a-InGaZnO4 (cooling rate 270 K/ps), O atom (bonded to 2 Ga and 1 Zn at 1.85 to 1.95 Å), quenched, defect-free, sample ID 1
functional: r²SCAN
remark: such values missed their lab check; a learned potential made the glass
¹⁷O quadrupole coupling C_Q (eQV_zz/h): 5.79 MHz
EFG tensor asymmetry: 0.44